According to HSEsol, V5NbC2N4 (Amm2) has a mean density of states in a window of roughly ±0.4 eV centred on EF of 0.233 states/eV per atom.
At the r2SCAN+D3(BJ) level, TiSSe (P3m1, trigonal) shows a mean density of states in a window of roughly ±0.4 eV centred on EF of 0.397 states/eV per atom.
At the AM05+U level, güggenite (MgCu2O3) (remark: doubtful: a missing or small moment may come from starting with too little spin, or none) shows a mean density of states in a window of roughly ±0.4 eV centred on EF of 0.328 states/eV per atom.
According to r2SCAN, Sc3NbO (Pm-3m) has a mean density of states in a window of roughly ±0.4 eV centred on EF of 1.044 states/eV per atom.
According to HSE06, Cd3N2 (C2/m) (on the lattice of Ca3N2) has a mean density of states in a window of roughly ±0.4 eV centred on EF of 0.147 states/eV per atom.
According to r2SCAN, ordered Sr0.5Ca0.5Sb2 (P-1, triclinic) (+1% biaxial strain in the (001) plane, other dimensions held) has a mean density of states in a window of roughly ±0.4 eV centred on EF of 0.254 states/eV per atom, a total energy per atom referenced to zero strain of 1.768 meV atom⁻¹ and a direction-averaged in-plane stress σip (positive for tension) of 0.902 GPa.
According to WC, antiperovskite La3AlC has a mean density of states in a window of roughly ±0.4 eV centred on EF of 0.826 states/eV per atom.
At the mBEEF level, Y4AsSb3 (Cmmm) shows a mean density of states in a window of roughly ±0.4 eV centred on EF of 0.121 states/eV per atom.
According to r2SCAN, Ta2NbV3Mn6 (Cmmm, orthorhombic) (+3% biaxial strain in the (010) plane) has a mean density of states in a window of roughly ±0.4 eV centred on EF of 0.390 states/eV per atom, a total energy per atom referenced to zero strain of 27.70 meV atom⁻¹ and a direction-averaged in-plane stress σip (positive for tension) of 10.73 GPa.
According to HSE06, HfZr3V4Ge4 (I4mm) has a mean density of states in a window of roughly ±0.4 eV centred on EF of 0.344 states/eV per atom.
According to LDA, Ta3Pt (Pm-3n, cubic) (remark: doubtful: the average over energy may be far from the value at the Fermi level itself, and can even change the other way) has a mean density of states in a window of roughly ±0.4 eV centred on EF of 0.988 states/eV per atom.
At the vdW-DF-cx level, HfZrPtTe6 (Cm) shows a mean density of states in a window of roughly ±0.4 eV centred on EF of 0.317 states/eV per atom.